DFT results

With r²SCAN, we obtain for Pd diffusion by exchange with a vacancy in hexagonal AlTa2C (space group #194) (substitutional on the Al site, paired with V_Al) a magnetic moment of the palladium atom in the minimum-energy configuration of 0 Bohr magnetons, a relaxation volume Ω_rel of the lowest-energy state of 1.7 Å3, a closest Pd-Ta contact in the lowest-energy structure of 2.87 angstrom and a closest Pd-Al contact in the lowest-energy structure of 2.95 angstrom.